Simulation summary

According to harmonic transition-state theory on r2SCAN+rVV10//rev-vdW-DF2, the reaction CH3CH(CH3)OH* → CH3C(CH3)OH* + H* on Ru(0001) precovered with 2.5 acac per nm² (1.59 nm² cell, acac: acetylacetonate) (remark: the same calculation in rev-vdW-DF2 missed its lab check on clean surfaces' barriers; the barrier may be too high, as the path starts above the reactants' lowest state; may be too fast, as any rise to the separated fragments isn't counted) has a log10 of the forward rate constant in s⁻¹ (200 °C) of 0.0, a log10 of the forward rate constant in s⁻¹ (300 °C) of 2.3, a log10 of the forward rate constant in s⁻¹ (400 °C) of 3.9 and a log10 of the reaction probability per collision from the gas (300 °C, if the layer doesn't block it) of -8.3.

According to harmonic transition-state theory on RPBE//rev-vdW-DF2, cyclo[C(CHCH$_{2}$)CHCHCHCH](ads) + O(ads) → cyclo[C(CHCH)CHCHCHCH](ads) + OH(ads) on Rh(100) has a log10 of the forward rate constant in s⁻¹ (200 °C, per site at unit coverages) of -0.1, a log10 of the forward rate constant in s⁻¹ (300 °C, per site at unit coverages) of 2.1, a log10 of the forward rate constant in s⁻¹ (400 °C, per site at unit coverages) of 3.7 and a log10 of the backward rate constant in s⁻¹ (300 °C, per site at unit coverages) of 2.3.

At the harmonic transition-state theory on r2SCAN+rVV10//rev-vdW-DF2 level, HCOOH* dissociation to CHOH* + O* on F/Ir(211) with 12.8 F atoms/nm² (in-plane cell area 1.09 nm²) (remark: the same calculation in rev-vdW-DF2 missed its lab check on clean surfaces' barriers; the layer rearranges into a higher form than its reference, and a lower one may exist; the barrier may be too low, as DFT didn't follow the whole path) shows a log10 of the forward rate constant in s⁻¹ (200 °C) of -11.9, a log10 of the forward rate constant in s⁻¹ (300 °C) of -7.7, a log10 of the forward rate constant in s⁻¹ (400 °C) of -4.7, a log10 of the backward rate constant in s⁻¹ (300 °C, per site at unit coverages) of -0.2 and a log10 of the reaction probability per collision from the gas (300 °C, if the layer doesn't block it) of -13.4.

According to harmonic transition-state theory on optB88-vdW//rev-vdW-DF2, the reaction Hf(NH2)CpCl* → HfCp(NH)Cl* + H* on Hf/N-terminated HfN(100) (remark: the same calculation in rev-vdW-DF2 missed its lab check on barriers; the barrier may be too low, as DFT didn't follow the whole path) has a log10 of the forward rate constant in s⁻¹ (200 °C) of 4.0, a log10 of the forward rate constant in s⁻¹ (300 °C) of 5.6, a log10 of the forward rate constant in s⁻¹ (400 °C) of 6.7 and a log10 of the backward rate constant in s⁻¹ (300 °C, per site at unit coverages) of 0.0.

According to harmonic transition-state theory on RPBE//rev-vdW-DF2, the reaction H2* → 2 H* on Ni/Si-terminated NiSi(010) (axes b < a < c) (remark: the reactant is unbound in this method, so this means little) has a log10 of the forward rate constant in s⁻¹ (200 °C) of 9.4, a log10 of the forward rate constant in s⁻¹ (300 °C) of 10.0 and a log10 of the forward rate constant in s⁻¹ (400 °C) of 10.4.

According to harmonic transition-state theory on RPBE//rev-vdW-DF2, HCOOH* dissociation to COOH* + H* on I/Mo(110) with 5.3 I atoms/nm² (in-plane cell area 1.12 nm²) (remark: the barrier may be too high, as the path starts above the reactants' lowest state; the layer rearranges into a higher form than its reference, and a lower one may exist; the reactant is unbound in this method, so this means little) has a log10 of the forward rate constant in s⁻¹ (200 °C) of 12.0, a log10 of the forward rate constant in s⁻¹ (300 °C) of 12.3 and a log10 of the forward rate constant in s⁻¹ (400 °C) of 12.5.

According to harmonic transition-state theory on optB88-vdW//rev-vdW-DF2, Al(CH$_{3}$)Cl* → Al(CH$_{3}$)* + Cl* on the Al-terminated NiAl(100) surface (remark: the same calculation in rev-vdW-DF2 missed its lab check on barriers) has a log10 of the forward rate constant in s⁻¹ (200 °C) of 12.1, a log10 of the forward rate constant in s⁻¹ (300 °C) of 12.3, a log10 of the forward rate constant in s⁻¹ (400 °C) of 12.4 and a log10 of the backward rate constant in s⁻¹ (300 °C, per site at unit coverages) of 7.2.

According to harmonic transition-state theory on rev-vdW-DF2, H loss from Si$_{3}$H$_{8}$* to give SiH$_{3}$SiH$_{2}$SiH$_{2}$* and H* on the Si-terminated (10$\bar{1}$2) facet of NbSi$_{2}$ already carrying 13.7 Si adatoms per nm² (in-plane cell area 1.53 nm²) (remark: this method missed its lab check on clean surfaces' barriers; the layer has a lower arrangement that the search missed) has a log10 of the forward rate constant in s⁻¹ (200 °C) of 4.9, a log10 of the forward rate constant in s⁻¹ (300 °C) of 6.1, a log10 of the forward rate constant in s⁻¹ (400 °C) of 6.9, a log10 of the backward rate constant in s⁻¹ (300 °C, per site at unit coverages) of -0.7 and a log10 of the reaction probability per collision from the gas (300 °C) of -5.3.

At the harmonic transition-state theory on RPBE//rev-vdW-DF2 level, the reaction AlH(Me-amd)* → Al(Me-amd)* + H* on Al-terminated Ni2Al3(10-11) (Me-amd: N,N'-dimethylacetamidinate) shows a log10 of the forward rate constant in s⁻¹ (200 °C) of 0.2, a log10 of the forward rate constant in s⁻¹ (300 °C) of 2.4, a log10 of the forward rate constant in s⁻¹ (400 °C) of 4.0 and a log10 of the backward rate constant in s⁻¹ (300 °C, per site at unit coverages) of 5.2.

According to harmonic transition-state theory on optB88-vdW//rev-vdW-DF2, MoBr* dissociation into Mo* and Br* on the Si-terminated (10$\bar{1}$1) surface of hexagonal MoSi$_{2}$ (remark: the same calculation in rev-vdW-DF2 missed its lab check on barriers; no saddle, and the path may rise further) has a log10 of the forward rate constant in s⁻¹ (200 °C) of 5.1, a log10 of the forward rate constant in s⁻¹ (300 °C) of 6.4 and a log10 of the forward rate constant in s⁻¹ (400 °C) of 7.3.

According to harmonic transition-state theory on RPBE//rev-vdW-DF2, the reaction Cu(dmap)2* → Cu(CH3N(CH3)CH2CH(CH2)O)(dmap)* + H* on Al-terminated θ-CuAl2(001) precovered with 1.6 dmap per nm² (1.83 nm² cell, dmap: 1-dimethylamino-2-propoxide) (remark: the layer rearranges into a higher form than its reference, and a lower one may exist; the surface itself rearranges; may be too fast, as any rise to the separated fragments isn't counted) has a log10 of the forward rate constant in s⁻¹ (200 °C) of -8.4, a log10 of the forward rate constant in s⁻¹ (300 °C) of -4.7 and a log10 of the forward rate constant in s⁻¹ (400 °C) of -2.1.

At the harmonic transition-state theory on optB88-vdW//rev-vdW-DF2 level, the reaction Ru(Me-amd)* → Ru(CH3NC(CH3)NCH2)* + H* on Al/Ru-terminated RuAl(110) (Me-amd: N,N'-dimethylacetamidinate) (remark: the same calculation in rev-vdW-DF2 missed its lab check on barriers) shows a log10 of the forward rate constant in s⁻¹ (200 °C) of 5.3, a log10 of the forward rate constant in s⁻¹ (300 °C) of 6.2, a log10 of the forward rate constant in s⁻¹ (400 °C) of 6.8 and a log10 of the backward rate constant in s⁻¹ (300 °C, per site at unit coverages) of 4.3.

At the harmonic transition-state theory on optB88-vdW//rev-vdW-DF2 level, the reaction Si2H6* → 2 SiH3* on Si-terminated CoSi2(111) precovered with 0.7 iPr-dad per nm² (1.49 nm² cell, iPr-dad: 1,4-diisopropyl-1,4-diazabutadiene) (remark: the same calculation in rev-vdW-DF2 missed its lab check on clean surfaces' barriers) shows a log10 of the forward rate constant in s⁻¹ (200 °C) of 2.1, a log10 of the forward rate constant in s⁻¹ (300 °C) of 3.8, a log10 of the forward rate constant in s⁻¹ (400 °C) of 4.9, a log10 of the backward rate constant in s⁻¹ (300 °C, per site at unit coverages) of -6.8 and a log10 of the reaction probability per collision from the gas (300 °C, if the layer doesn't block it) of -6.6.